With r2SCAN+D3(BJ)-ATM, we obtain for Ti2GeSiO8 (space group #5) a CBM effective mass of 3.90 m_e. Calculations on ordered Mg2Si0.75Ge0.25 (space group #221) with PBE+D3 (remark: doubtful: it includes the strain energy of another functional's geometry) yield an excess enthalpy over a mechanical mixture of Fm-3m Mg2Ge and Fm-3m Mg2Si of 0.229 meV per atom. With GGA-PBE, we obtain for neutral carbon in an interstitial position in cobalt disilicide (CoSi2) (space group #139) (biaxial ε∥ = -1.2% on (001), 24 atoms/cell) a N(E) within ~0.4 eV of EF of 0.225 states/eV per atom. With GGA-PBE, we obtain for a neutral missing nitrogen atom (site 3 of 6) in GaAlB4N6 (space group #156) (supercell size: 48 atoms, reference: pure elements) a defect formation enthalpy ΔHf of 4.86 eV. Calculations on Au4N3Cl3 (space group #5) with GGA-PBE yield a unit cell dimension a of 11.56 Å, a b lattice parameter of 5.132 Å, a c lattice constant of 8.138 Å, a ρ_calc of 7.958 g/cm3, a mean NN distance of 2.144 Å and a cell angle beta (conventional cell) of 126.0 deg. With SCAN, we obtain for Si substituting for N (site 3 of 4) in Al2TaNbN4O2 (space group P1) (1 in 12) a theoretical maximum gap around the Fermi energy of 1.071 eV and a theoretical HOMO-LUMO energy gap ΔEHL of 1.071 eV. Calculations on BaLu2Zr (space group #187) with GGA-PBE yield a N(E) within ~0.2 eV of EF of 1.184 states/eV per atom. Calculations on a 2D sheet of tin dioxide (SnO2) (space group #186) (1L nanosheet) with r2SCAN+D3(BJ) yield an orientationally averaged effective hole mass (harmonic average) of 3.449 m_e.